Calculated properties

1. InGaZnO4 (P2/m), Zn on Ga's site next to a vacancy of Ga, with its cations ordered, net spin 4 μB at charge +2 and 3 μB at charge +1: HSE (remark: the same atoms are lower as another defect; from an extrapolated curve; such values missed their lab check) relaxation energy (charge +2, from the geometry of charge +1) 0.64 eV, Huang Rhys factor (charge +2, from the geometry of charge +1) 20
2. diamond cubic Si, Sn-Zn pair (Sn_Si–Zn_Si), total magnetic moment 0 μB for q = 0 and 1 μB for q = -1: HSE (remark: such values missed their lab check) relaxation energy (charge 0, from the geometry of charge -1) 0.10 eV, Huang Rhys factor (charge 0, from the geometry of charge -1) 4.9, effective phonon energy (charge 0, along the 0/-1 configuration coordinate) 21 meV, relaxation energy (charge -1, from the geometry of charge 0) 0.12 eV, Huang Rhys factor (charge -1, from the geometry of charge 0) 5.0, effective phonon energy (charge -1, along the 0/-1 configuration coordinate) 23 meV